Calculated properties

AlV (P6̄m2), (0001)-plane biaxial strain: +4.5%, cell clamped out of plane / PET-OMat-S (machine-learned potential) (remark: without LO-TO splitting) / highest Γ-point phonon frequency: 344 cm-1
Al₃Co (P4/mmm), uniaxially strained by +1.2% along [100] / PBE (remark: without LO-TO splitting) / highest Γ-point phonon frequency: 305 cm-1
La₃Cs₃Si₂Br₄ (Cc) / PET-OMat-S+D3(BJ) (machine-learned potential) (remark: without LO-TO splitting) / highest Γ-point phonon frequency: 296 cm-1
ZrHfPb₂O₆ (P4/mmm), under an applied pressure of 3 GPa / MACE-MPA-0+D3(BJ) (machine-learned potential) (remark: without LO-TO splitting) / highest Γ-point phonon frequency: 781 cm-1